orthorhombic CsFePO₄·6H₂O in Imm2; r²SCAN+U (remark: has imaginary modes); most imaginary phonon frequency -83 cm-1; highest phonon frequency 3392 cm-1; highest longitudinal phonon frequency at gamma 3339 cm-1
CaFe2O4-type SrSc₂O₄; r2SCAN; mean on site force constant (Sr) 152 N/m; mean on site force constant (Sc) 244 N/m; mean on site force constant (O) 165 N/m
orthorhombic Na₂PbI₄ in Cmmm; r²SCAN+rVV10; mean phonon frequency (Na) 128 cm-1; mean phonon frequency (Pb) 61 cm-1; mean phonon frequency (I) 65 cm-1
Cs2Te5 in Cmcm, electrons; r²SCAN with spin–orbit coupling (remark: The undoped crystal's own electrons and holes change the coefficient by 10 μV/K or more up to 10¹⁸ per cm³ at 600 K and up to 10¹⁹ at 900 K, and the second set's often at heavier doping and lower temperature too. Those values hang on the gap, and on giving electrons and holes the same relaxation time. r2SCAN usually makes a gap too narrow. HSE06 gives these bands a gap of 0.83 eV); Seebeck coefficient at 600 K (doping 1e+18 per cm³) -473 μV/K; Seebeck coefficient at 600 K (doping 1e+19 per cm³) -369 μV/K; Seebeck coefficient at 600 K (doping 1e+20 per cm³) -191 μV/K; Seebeck coefficient at 600 K (doping 1e+21 per cm³) -70 μV/K
tetragonal MgZnSi₂P₄ in I4̄; r2SCAN; mean linear thermal expansion (1000 K) 6.2 ppm/K; mean linear thermal expansion (1300 K) 6.3 ppm/K
orthorhombic Ba₂ZnS₃ in Pnma; r²SCAN+rVV10 and r²SCAN; strongest Raman line 313 cm-1; strongest Raman line percent of area 14; strongest Raman line efficiency 83 ×10⁻⁹ per cm per sr; total Raman efficiency 610 ×10⁻⁹ per cm per sr; mean electronic permittivity 5.01
monoclinic Ga₂Te₅ in C2/m, 600 K; r²SCAN+rVV10; lattice thermal conductivity within one 100 nm grain (a) 0.30 W/(m K); lattice thermal conductivity within one 100 nm grain (b) 2.3 W/(m K); lattice thermal conductivity within one 100 nm grain (c) 0.43 W/(m K)
rhombohedral Sc₆WO₁₂ in R3̄, conduction electrons; r²SCAN with spin–orbit coupling (remark: The electrons are so heavy that they may hop rather than move in bands, which the calculation assumes); Seebeck coefficient at 900 K (doping 1e+18 per cm³) -814 μV/K; Seebeck coefficient at 900 K (doping 1e+19 per cm³) -616 μV/K; Seebeck coefficient at 900 K (doping 1e+20 per cm³) -417 μV/K; Seebeck coefficient at 900 K (doping 1e+21 per cm³) -216 μV/K
hexagonal Ba₄Zn₃F₁₄ in P6̄2m; r2SCAN (remark: signs depend on the cell's orientation); electrons' part of the Pockels coefficient (r11) 0.18 pm/V
monoclinic AlCl₃ in C2/m, conduction electrons; HSE06 with spin–orbit coupling; highest power factor over relaxation time (300 K) 9.8 ×10¹⁰ W/(m K² s); highest power factor over relaxation time (600 K) 25 ×10¹⁰ W/(m K² s); highest power factor over relaxation time (900 K) 35 ×10¹⁰ W/(m K² s)
orthorhombic NaGa(SeO₃)₂ in Pnma; HSE06; electronic permittivity 3.21; refractive index 1.79; birefringence 0.100; reflectance below the gap 0.080; electronic polarisability 13.1 Å³ per formula unit
monoclinic Ta₂O₅ in C2/m; r²SCAN+rVV10 and r²SCAN; electron Frohlich coupling 2.07; electron polaron binding 174 meV; electron polaron mass 0.93 m_e; mean longitudinal polar phonon 83 meV
orthorhombic TlFeBr₃ in Pnma; r²SCAN+U+rVV10 and HSE06; static dielectric constant 12.5
tetragonal HgBeSe₂ in I4̄2d; HSE06 with spin–orbit coupling; undoped Seebeck coefficient (a, 900 K) -656 μV/K; undoped Seebeck coefficient (c, 900 K) -548 μV/K
monoclinic Sr₃Zn₂P₄ in C2/m; HSE06 with spin–orbit coupling; undoped carriers of each sign (300 K) 1.1e+17 per cm³; undoped carriers of each sign (600 K) 3.9e+18 per cm³; undoped carriers of each sign (900 K) 1.6e+19 per cm³
monoclinic BiCdS₂Br in C2/m, conduction electrons; HSE06 with spin–orbit coupling; Seebeck coefficient at 300 K (doping 1e+18 per cm³) -511 μV/K; Seebeck coefficient at 300 K (doping 1e+19 per cm³) -315 μV/K; Seebeck coefficient at 300 K (doping 1e+20 per cm³) -144 μV/K; Seebeck coefficient at 300 K (doping 1e+21 per cm³) -25 μV/K
orthorhombic SrCaMgAsP in Cmc2₁; r²SCAN and r²SCAN+rVV10 (remark: signs depend on the cell's orientation); ions' part of the Pockels coefficient (r33) 1.05 pm/V; ions' part of the Pockels coefficient (r23) -0.97 pm/V; ions' part of the Pockels coefficient (r42) -0.60 pm/V; ions' part of the Pockels coefficient (r13) -0.89 pm/V; ions' part of the Pockels coefficient (r51) 0.01 pm/V
monoclinic BaAgCrSe₃ in P2₁/m, 300 K; r2SCAN; lattice thermal conductivity (a) 0.90 W/(m K); lattice thermal conductivity (b) 1.4 W/(m K); lattice thermal conductivity (c) 0.87 W/(m K)
tetragonal AgCuCdSiS₄ in I4̄; r2SCAN (remark: signs depend on the cell's orientation); piezoelectric stress coefficient (e14) 0.32 C/m²; piezoelectric stress coefficient (e15) -0.05 C/m²; piezoelectric stress coefficient (e31) -0.01 C/m²; piezoelectric stress coefficient (e36) 0.24 C/m²
tetragonal RbInTe₂ in I4/mcm, hole carriers; HSE06 with spin–orbit coupling; highest power factor over relaxation time (300 K) 7.7 ×10¹⁰ W/(m K² s); highest power factor over relaxation time (600 K) 22 ×10¹⁰ W/(m K² s); highest power factor over relaxation time (900 K) 33 ×10¹⁰ W/(m K² s)
Sr2SeS in R-3m, electrons; r²SCAN with spin–orbit coupling; Seebeck coefficient at 300 K (doping 1e+18 per cm³) -494 μV/K; Seebeck coefficient at 300 K (doping 1e+19 per cm³) -298 μV/K; Seebeck coefficient at 300 K (doping 1e+20 per cm³) -124 μV/K; Seebeck coefficient at 300 K (doping 1e+21 per cm³) -31 μV/K
monoclinic AuS in C2/m; r²SCAN with spin–orbit coupling (remark: The undoped crystal's own electrons and holes change the coefficient by 10 μV/K or more up to 10¹⁸ per cm³ at 600 K and up to 10¹⁹ at 900 K, and the second set's often at heavier doping and lower temperature too. Those values, of which some even have their sign reversed, hang on the gap, and on giving electrons and holes the same relaxation time. r2SCAN usually makes a gap too narrow. HSE06 gives these bands a gap of 1.00 eV); undoped conductivity over relaxation time (third, 300 K) 2e-05 ×10¹⁸ per Ω m s; undoped conductivity over relaxation time (third, 600 K) 0.017 ×10¹⁸ per Ω m s; undoped conductivity over relaxation time (third, 900 K) 0.20 ×10¹⁸ per Ω m s
orthorhombic ZrFeP in Pnma; r2SCAN; rms displacement along one axis at 298 K (Zr) 0.059 Å; rms displacement along one axis at 298 K (Fe) 0.074 Å; rms displacement along one axis at 298 K (P) 0.066 Å
tetragonal HfZr₂Ni₄Bi₂Sb₂ in I4̄2m, 600 K; r2SCAN; lattice thermal conductivity within one 100 nm grain (a) 2.1 W/(m K); lattice thermal conductivity within one 100 nm grain (b) 2.1 W/(m K); lattice thermal conductivity within one 100 nm grain (c) 1.7 W/(m K)